Simulation summary

Task: estimate the SevenNet-l3i5 (machine-learned potential) result for Ag2 Ge1 Te3 in No. 8.
Answer: volume per atom 32.3 Å³/atom

Q: What does HSE give for As3 Cd1 Fe1 Sb1 Sn2 in No. 8 (remark: not the ground state)?
A: The magnetization M is 0.50 μB/atom.

Task: estimate the GGA-PBEsol result for TiSiC2 in P63mc (on the lattice of HfSiC2).
Answer: average nearest-neighbor distance ⟨dNN⟩ 1.983 Å and mean distance between the titanium site and the 4 closest atoms 2.078 Å

Task: estimate the MACE-MPA-0 (machine-learned potential) result for SrHg3Ga in I4mm (on the lattice of SrZn3Ga) (remark: without LO-TO splitting).
Answer: top zone-centre optical mode 264 cm⁻¹

Q: What does GW (G₀W₀@HSE06) give for AgInS₂ (AIS) in No. 12?
A: The calculated E_gap is 2.31 eV.
Experiment gives AgInS2 (tetragonal chalcopyrite-type) a band gap of 1.87 eV.

Q: What does rVV10 give for Hf1 S4 Se2 Sn2 in No. 164?
A: The volume per atom is 24.5 Å³/atom.

Task: estimate the rVV10 result for Mg2PbSiP4 in I-4.
Answer: average electron effective mass 0.35 mₑ

Q: What does HSE give for Cd1 Mg1 Se3 Zn1 in No. 156?
A: The calculated direct band gap is 2.040 eV.